DFT results

Task: estimate the MACE-MPA-0 (machine-learned potential) result for Sn₂Zn₂Ag₄S₂Te₅I [P1] (dopants on nearby sites).
Answer: pair binding energy (negative = bound) -0.110 eV

Q: What does DFT (PBEsol) give for a neutral Zr vacancy in Hf3Zr3TaN8 [R-3m] (30-atom cell)?
A: The average DOS within approximately ±0.4 eV of the Fermi level is 0.202 states/eV per atom.